Calculated properties

* Hf3Te2 in I4/mmm, tetragonal, +2.25% uniaxial strain along [100], other dimensions held: r2SCAN+D3(BJ) DOS near EF (about ±0.2 eV) 0.420 states/eV per atom, strain energy Es 5.652 meV/atom, σ_uniaxial (tensile > 0) 3.242 GPa
* divanadium carbide (V2C) in P-3m1, trigonal: PBEsol DOS near EF (about ±0.2 eV) 0.534 states/eV per atom
* Ta3PdIr2 in P4/mmm, tetragonal: HSE06 DOS near EF (about ±0.2 eV) 0.597 states/eV per atom
* Ta2GaCl6 in C2/m, monoclinic, -1.5% biaxial strain in the (001) plane, other dimensions held: LDA DOS near EF (about ±0.2 eV) 0.182 states/eV per atom
* Ti3S4SeTe in P3m1, trigonal, at 8 GPa: GFN1-xTB (tight binding) DOS near EF (about ±0.2 eV) 1.517 states/eV per atom
* HfPd2In in P4/mmm, tetragonal, -0.8% biaxial strain in the (001) plane: HSEsol+SOC DOS near EF (about ±0.2 eV) 0.325 states/eV per atom, mean carrier speed at the Fermi energy 5.593 10⁵ m/s, strain energy Es 1.306 meV/atom, ⟨σ∥⟩ (tension positive) -1.729 GPa
* OsAg2CuO4 in P2/m: TASK DOS near EF (about ±0.2 eV) 0.457 states/eV per atom
* In3Al2P5 in C2/m, monoclinic, -1.2% biaxial strain in the (001) plane: GAM DOS near EF (about ±0.2 eV) 0.413 states/eV per atom
* Mg3Y4Ag in P4/mmm: rVV10 DOS near EF (about ±0.2 eV) 1.151 states/eV per atom
* Nb3B4 in Immm, +3.6% uniaxial strain along [100], other dimensions held: r²SCAN DOS near EF (about ±0.2 eV) 0.283 states/eV per atom, strain energy Es 22.32 meV/atom, σ_uniaxial (tensile > 0) 18.38 GPa
* RhCu7 in P-6m2, hexagonal, at 10 GPa: r²SCAN DOS near EF (about ±0.2 eV) 0.356 states/eV per atom
* UNi4Zn in F-43m, cubic, +2.4% biaxial strain in the (001) plane: r²SCAN DOS near EF (about ±0.2 eV) 0.967 states/eV per atom, strain energy Es 10.22 meV/atom, ⟨σ∥⟩ (tension positive) 5.132 GPa
* WMo5N3 in P3m1, trigonal: r²SCAN DOS near EF (about ±0.2 eV) 0.525 states/eV per atom
* Hf2ZrVMn2Si4 in Cm, monoclinic, +2.4% uniaxial strain along [010]: MGGAC (remark: doubtful: the average over energy may be far from the value at the Fermi level itself, and can even change the other way) DOS near EF (about ±0.2 eV) 0.610 states/eV per atom
* BaCdPt in P4/nmm, tetragonal: SOGGA (remark: doubtful) DOS near EF (about ±0.2 eV) 0.309 states/eV per atom
* Fe3Ni2 in P4/mmm: PBEsol DOS near EF (about ±0.2 eV) 0.719 states/eV per atom, DOS spin polarization near EF -9.27 %, largest on-site spin moment 2.510 μ_B [expt.: Fe0.6Ni0.4 (alloy, Fm-3m): ordered moment 2.44 μB (polycrystal, for Fe, 298 K, disordered, neutron scattering)]
* Cd3NbAu4 in P4/mmm, tetragonal, on the lattice of Mg3NbAu4: HISS DOS near EF (about ±0.2 eV) 0.342 states/eV per atom
* Ir3NiGa2 in P-3m1, trigonal: PBEsol DOS near EF (about ±0.2 eV) 0.830 states/eV per atom
* Zr2Pt3 in Cmcm, orthorhombic: r²SCAN DOS near EF (about ±0.2 eV) 0.482 states/eV per atom
* GeTi2C2Sn in I-4m2, tetragonal: LDA DOS near EF (about ±0.2 eV) 0.805 states/eV per atom
* AgLaPt2Al2 in P-3m1, trigonal: LDA DOS near EF (about ±0.2 eV) 0.533 states/eV per atom
* Ti2CuAl2 in I4mm, +1% biaxial strain in the (001) plane: vdW-DF3-opt1 DOS near EF (about ±0.2 eV) 0.666 states/eV per atom
* TiTa5Ge3 in R3, rhombohedral, -0.8% biaxial strain in the (0001) plane: HSE06 DOS near EF (about ±0.2 eV) 0.328 states/eV per atom, strain energy Es 1.190 meV/atom, ⟨σ∥⟩ (tension positive) -1.466 GPa
* Ta3Nb2Rh in P4/mmm, tetragonal: PBEsol DOS near EF (about ±0.2 eV) 0.811 states/eV per atom